crystal; system; method; remark; result
Ru/Rh(111) (single adatom); unreacted with the surface; RPBE; the same calculation in r2SCAN+rVV10 missed its lab check; adatom binding energy Eb, free-atom reference (positive = bound) 3.98 eV
disordered RuO₂ on Ru(0001) with an OH density of 3.8 nm⁻² (ruthenium native-oxide model); "reaction O-H* + Ru(tmm)(CO)3 → O-Ru(CO)3(tmm·H)* (Ru(tmm)(CO)3 = tricarbonyl(trimethylenemethane)ruthenium) at a full inhibitor layer of bis(dimethylamino)dimethylsilane (bound by SiMe2(NMe2)2 + H* → SiC4H12N* + C2H7N; 1.9 per nm²), less one molecule per cell,, 1.57 nm² cell"; optB88-vdW//r²SCAN+rVV10; "not checked against measurements; its electronic state is in doubt; one patch of a glass that a learned potential made; other bonds change too"; reaction energy before product desorption, relative to the separated reactants -1.11 eV
subsurface interstitial N under the Si-terminated hexagonal MoSi2(10-11) surface; 1.4 N atoms/nm², most stable site up to 2.15 Å deep; r²SCAN+rVV10 on rescaled rev-vdW-DF2 geometries; the same calculation in rev-vdW-DF2 missed its lab check on pure metals; "reaction energy ΔE for NH₃(g) → absorbed N + 3/2 H₂(g) (ΔE < 0 exothermic) 1.61 eV; ΔE vs. N(ads) 1.16 eV"
the gas-phase ion-pair formation e⁻ + ZrCpF → ZrF⁺ + Cp⁻ + e⁻; -; CCSD(T)//ωB97X-D3(BJ); not checked against measurements; thermodynamic threshold energy at 0 K 9.69 eV
hydroxylated α-Al2O3(0001), with 15.3 bridging OH per nm²; band of the antisymmetric C-H stretch of CH3 bonded to Si (6 modes per cell) at the reacting site after the step O-H* + SiMe3(NMe2) → O-SiMe3* + HNMe2, 1.4 nm² cell; rev-vdW-DF2; "not checked against measurements; the product may have lower forms"; per-cell infrared absorption intensity for light polarized normal to the surface 32 km/mol
Ni(EtCp) adsorbed on Ni/Si-terminated NiSi(010) (axes b < a < c); -; rev-vdW-DF2; this method missed its lab check; formation energy relative to Ni(s), CH₄(g) and H₂(g) 5.01 eV
Ti-alloyed polar Pca2₁ Hf₀.₅Zr₀.₅O₂ with Ti on 6.25% of cation sites; (001) film at -3% biaxial strain, one quasi-random Hf15Zr15Ti2O64 cell, single domain, axis 1 the long one and 3 along the polarization as counted from fluorite; PBEsol; "not checked against measurements; functionals disagree widely"; piezoelectric strain coefficient d33,f of a clamped thin film, normal to the film plane -0.85 pm/V
a free-standing (100) film of 6 cation layers cut from monoclinic (P21/c) ZrO2; with 2 HCl taken up on each face per 28 Å² cell; LDA on r²SCAN+rVV10 geometries; not checked against measurements; "γ_surf (mean of both faces, relative to the crystal and free HCl at 0 K) -0.5 J m-2; excess energy over the bulk monoclinic (P21/c) polymorph and free HCl molecules at 0 K -131.5 meV per cation; ΔE_ads per HCl vs. the bare slab (exothermic if negative) -1.966 eV"
SiClN(C(CH₃)(NCH₃))(CH₃)* → Me-amd* + SiCl* on the Co/Si-terminated CoSi(100) surface; Me-amd: N,N'-dimethylacetamidinate; rev-vdW-DF2; not checked against measurements; reaction energy for separately adsorbed reactants and products -0.33 eV
interstitial H in amorphous In-Ga-Zn oxide (In:Ga:Zn = 2:3:1); 174-atom sample no. 6, Fermi level at the conduction band minimum, against ½H2; HSE06; "a learned potential made the glass; not checked against measurements"; "min. E_f over sites (charge state +1) -0.93 eV; E_form at the most stable site (q = -1, hydride only for q = -1) 0.34 eV"
non-crystalline In–Ga–Zn oxide with [In]:[Ga]:[Zn] = 4:2:3; "O atom (of a hydroxyl; neighbours Ga at 1.97 Å (which has 4 O), Zn at 1.97 Å (4 O), In at 2.33 Å (6 O); H at 0.977 Å; 0.98 Å from the defect) at interstitial H (charge -1; as a hydroxyl; nearest metals Ga at 2.4 Å, Zn at 2.5 Å, Ga at 2.8 Å, Ga at 2.9 Å and In at 3.0 Å)"; HSE06 ΔSCF on r²SCAN geometries; "a learned potential made the glass; it may ionize in a larger cell; metals trap two of the electrons, and in HSE06 such forms are almost never as stable as charge +1; includes a lasting rearrangement of the glass; without the cell's charged background, about 0.2 eV higher per unit of positive charge"; O 1s core-level shift (CLS) from the mean O binding energy in the pristine film 1.13 eV
splitting of cyclo[CH(SiCl₂)CHCHCHCH]* into cyclopentadienyl* and SiCl₂* on C54-type TiSi₂(111) with Si termination; -; harmonic transition-state theory on r²SCAN+rVV10//rev-vdW-DF2; the same calculation in rev-vdW-DF2 missed its lab check on barriers; "base-10 logarithm of the forward reaction rate constant in s⁻¹ at 200 °C 8.2; base-10 logarithm of the forward reaction rate constant in s⁻¹ at 300 °C 9.0; base-10 logarithm of the forward reaction rate constant in s⁻¹ at 400 °C 9.5"
the gas-phase dissociation BCl2(SMe)⁻ → BCl2 + SMe⁻; -; ωB97M-V//ωB97X-D3(BJ); not checked against measurements; E_diss at 0 K 2.77 eV
clean Ru(0001) surface; inhibitor layer of trichloro(propyl)silane (bound by Si(nPr)Cl3 → SiC3H7Cl* + 2 Cl*), 1.57 nm² cell, 0.6 molecules per nm²; r²SCAN+rVV10; the first product reacted further; "average Si-Ru distance in the surface bonds 2.35 Å; average Cl-Ru distance in the surface bonds 2.51 Å; mean Bader charge of the largest adsorbed fragment of a molecule 0.28 e; inhibitor-induced change in the dipole moment of the cell, relative to the uninhibited surface, positive if its positive end points away from the surface 0.37 e Å"
beta-gallium(III) oxide; copper incorporated on the gallium sublattice (Cu_{Ga}), octahedral Ga site, neutral, 2 unpaired electrons; PBEsol; -; "Cu–O distance (5th to 6th nearest O atoms) 2.06 Å; radial spring constant between copper and the 5th to 6th closest oxygen atoms 2.4 eV/Å²"
initially bare Si(100), with buckled dimers (p(2×2)), then modified (added H: 5.1 per nm²); recoil ejection of SiH from the surface, kick along the outward normal to the group SiH as a whole, which has 3 Si-Si bonds to the surface and whose Si lies 1.39 Å below the highest atom, 1.18 nm² cell at 0 K; r²SCAN molecular dynamics; not checked against measurements; "est. post-escape outward K.E. of SiH (recoil energy 9.696 eV) 0.47 eV; est. post-escape outward K.E. of SiH (recoil energy 10.06 eV) 1.28 eV"